Calculated properties

According to HSE06 hybrid DFT, a B-for-Ga substitution neighboring a Mg-for-Ga substitution in wurtzite gallium nitride (space group P6$_3$mc) (charge 0, spin 1/2, about C1 symmetry, nucleus: B with 3 N at 1.48 to 1.55 Å, part of the defect, 2.79 Å from the atom with the most spin) (remark: in a test radical the isotropic part was over 25% off the all-electron value) has a smallest-magnitude principal value of the ¹¹B hyperfine tensor of 0.65 MHz, a ¹¹B principal hyperfine component A$_2$ (intermediate in magnitude) of -1.31 MHz, a principal ¹¹B hyperfine coupling constant with the largest absolute value of -1.38 MHz and a core polarisation term of the ¹¹B isotropic HFCC of 0.81 MHz.